Computed values

[r2SCAN] orthorhombic iron boride (Fe3B) (space group Cmcm): log-log slope of magnetic moment versus volume = 0.67, inverse volume compressibility = 210 GPa
[r2SCAN+U] trigonal Cu2MnSbO4 (space group P-3m1): log-log slope of magnetic moment versus volume = 0.67, inverse volume compressibility = 93.4 GPa
[r2SCAN] rhombohedral intermetallic HfZr2Fe9 (space group R-3m): log-log slope of magnetic moment versus volume = 0.91, inverse volume compressibility = 156 GPa
[r2SCAN] tetragonal intermetallic VWFe2 (space group P4/mmm): log-log slope of magnetic moment versus volume = 2.28, inverse volume compressibility = 176 GPa
[r2SCAN] rhombohedral intermetallic Hf2CrAl3 (space group R-3m): log-log slope of magnetic moment versus volume = 1.00, inverse volume compressibility = 123 GPa
[r2SCAN+U] monoclinic calcium titanium oxide (CaTi4O8) (space group C2/m): log-log slope of magnetic moment versus volume = 0.02, inverse volume compressibility = 82.4 GPa
[r2SCAN+rVV10] La3ScSb2 (space group Immm): log-log slope of magnetic moment versus volume = 2.09, inverse volume compressibility = 54.1 GPa
[r2SCAN] tetragonal intermetallic NbVMn2 (space group P4/mmm): log-log slope of magnetic moment versus volume = 2.29, inverse volume compressibility = 84.4 GPa
[r2SCAN] cubic intermetallic NbFe4Zn (space group F-43m): log-log slope of magnetic moment versus volume = 1.48, inverse volume compressibility = 155 GPa
[r2SCAN+U] triclinic bismuth iron palladium oxide (Bi2FePd3O8) (space group P-1): log-log slope of magnetic moment versus volume = -0.14, inverse volume compressibility = 98.5 GPa
[r2SCAN] Y3AuZn (space group Cmcm): log-log slope of magnetic moment versus volume = -0.76, inverse volume compressibility = 65.6 GPa
[r2SCAN] tetragonal manganese cobalt gallium carbide (Mn2Co4Ga2C) (space group I4/mmm): log-log slope of magnetic moment versus volume = 0.40, inverse volume compressibility = 198 GPa